Computed values

With r2SCAN + T-matrix and Boltzmann transport, we obtain for In incorporated on the Si sublattice in β-silicon nitride (defects of charge -1 at 1×10²⁰ cm⁻³, 300 K, single-mode relaxation time approximation, no scattering by free electrons or holes) (remark: this method missed its lab check on dopants that give free carriers; the defect's scattering is probably a little low; may not be converged in the phonon mesh; this method makes the pure crystal's conductivity far too high) a vibrational frequency below which modes carry 50% of the phonon heat flux of 2.7 THz and a phonon mean free path (MFP) at which cumulative κ reaches 50% of the total of 76 nm.
Calculations on the Ge–N complex (Ge(Si)–N(Si)) in silicon (Si) (charge 0, spin 1/2, about C3v symmetry, nucleus: Si with 3 Si at 2.34 to 2.35 Å and 1 Ge at 2.37 Å, 2.37 Å from the atom with the most spin, mean of 3 alike) with HSE06 (remark: sensitive to the k-mesh; the isotropic part lacks core polarization) yield a ²⁹Si isotropic hyperfine coupling constant of 5.79 MHz and a b(²⁹Si) (A∥ = a + 2b) of -2.58 MHz.
With PBE0-D3(BJ)//ωB97X-D3(BJ), we obtain for gaseous ZrHCl⁻ (doublet, anion of: chlorohydridozirconium) an E_elec(S = 3/2) − E_elec(S = 1/2) of 0.01 eV.
Calculations on the elementary step MoOCl4(ads) + Si(ads) → MoOCl3(ads) + SiCl(ads) on the Si-terminated (110) surface of Mo5Si3 with harmonic transition-state theory on r2SCAN+rVV10//rev-vdW-DF2 (remark: the same calculation in rev-vdW-DF2 missed its lab check on barriers) yield a 200 °C forward rate constant per site at unit coverages, log10(k/s⁻¹) of 1.9, a 300 °C forward rate constant per site at unit coverages, log10(k/s⁻¹) of 4.0 and a 400 °C forward rate constant per site at unit coverages, log10(k/s⁻¹) of 5.4.